Calculated properties

Within PBEsol, boundary diffusion of Mn in fcc Cu along the Σ11 (113)[1-10] symmetric tilt boundary (remark: the same calculation in r2SCAN missed its lab check) is found to have an activation energy for diffusion along [1-10] (including any defect formation energy) of 1.44 eV, an activation energy for diffusion along [33-2] (including any defect formation energy) of 1.94 eV, an activation energy in the easiest direction minus the bulk value of -0.59 eV and an activation energy in the easiest direction minus the bulk value, plus the segregation energy of -0.66 eV. boundary diffusion of S in fcc Rh along the Σ11 (113)[1-10] symmetric tilt boundary was studied in PBEsol (remark: the same calculation in r2SCAN missed its lab check), where its activation energy for diffusion along [1-10] (including any defect formation energy) equals 2.05 eV, its activation energy for diffusion along [33-2] (including any defect formation energy) equals 2.39 eV, its activation energy in the easiest direction minus the bulk value equals -0.45 eV and its activation energy in the easiest direction minus the bulk value, plus the segregation energy equals -1.13 eV. Cu diffusion along the (11-23)[1-100] symmetric tilt grain boundary in hcp Ru was studied in RPBE (remark: the same calculation in r2SCAN missed its lab check), where its activation energy for diffusion along [1-100] (including any defect formation energy) equals 1.75 eV, its activation energy for diffusion along [11-2-2] (including any defect formation energy) equals 2.42 eV, its activation energy in the easiest direction minus the bulk value equals -2.68 eV and its activation energy in the easiest direction minus the bulk value, plus the segregation energy equals -3.35 eV. Cl migration along a Σ3 [1-10](111) symmetric tilt boundary of bcc-Mo was studied in PBEsol (remark: the same calculation in r2SCAN missed its lab check), where its activation energy for diffusion along [1-10] (including any defect formation energy) equals 1.66 eV, its activation energy for diffusion along [11-2] (including any defect formation energy) equals 1.68 eV, its activation energy in the easiest direction minus the bulk value equals -1.50 eV and its activation energy in the easiest direction minus the bulk value, plus the segregation energy equals -3.22 eV. Within RPBE, Ag self-diffusion along the Σ17 (410)[001] symmetric tilt grain boundary in fcc Ag (remark: the same calculation in r2SCAN missed its lab check) is found to have an activation energy for diffusion along [001] (including any defect formation energy) of 0.22 eV and an activation energy for diffusion along [1-40] (including any defect formation energy) of 0.62 eV. Within r²SCAN, Ni diffusion along the Σ3 (111)[1-10] symmetric tilt grain boundary in bcc W (remark: this method missed its lab check) is found to have an activation energy for diffusion along [1-10] (including any defect formation energy) of 2.74 eV, an activation energy for diffusion along [11-2] (including any defect formation energy) of 2.74 eV, an activation energy in the easiest direction minus the bulk value of -2.33 eV and an activation energy in the easiest direction minus the bulk value, plus the segregation energy of -4.39 eV. Within r²SCAN, volume diffusion of Pd in fcc Au (remark: this method missed its lab check) is found to have a Q = E$_f$ + E$_m$ (E$_f$ = 0 if no defect must form) of 1.38 eV. grain boundary diffusion of Zn along the Σ7 (321)[-111] symmetric tilt boundary in fcc Al was studied in PBEsol (remark: the same calculation in r2SCAN missed its lab check), where its activation energy for diffusion along [-111] (including any defect formation energy) equals 0.99 eV, its activation energy for diffusion along [1-45] (including any defect formation energy) equals 0.99 eV, its activation energy in the easiest direction minus the bulk value equals -0.30 eV and its activation energy in the easiest direction minus the bulk value, plus the segregation energy equals -0.52 eV. C diffusion in bulk bcc Nb was studied in r²SCAN (remark: this method missed its lab check), where its Q = E$_f$ + E$_m$ (E$_f$ = 0 if no defect must form) equals 1.39 eV.